First-principles data

trigonal sodium indium chloride (Na3InCl6) (P-31c) by HSE06 → calculated least direct gap 5.40 eV, calculated band gap with spin-orbit coupling 5.36 eV
hexagonal diyttrium dioxide sulfide (P-3m1) by diffusion Monte Carlo on cohesion (with LDA's fixed nodes, against r2SCAN) → correction by diffusion Monte Carlo to the cohesive energy 0.10 eV per atom
tetragonal radium iron oxide (RaFeO3) (P4/mbm) by r2SCAN → calculated band gap 0.3 eV
CrB-type BaPb (Cmcm) by LDA → bulk modulus 31 GPa
BaNiH3 (P63/mmc) by r2SCAN → volume 13 Å³/atom
trigonal calcium magnesium antimonide (CaMg2Sb2) (P-3m1) by r2SCAN → bulk modulus 43 GPa
cubic Laves phase Ir2Zr by r2SCAN → net magnetic moment 0.0 μB/atom
monoclinic zirconium cobalt nitride (Zr8Co2N) (C2/m) by r2SCAN → bulk modulus 114 GPa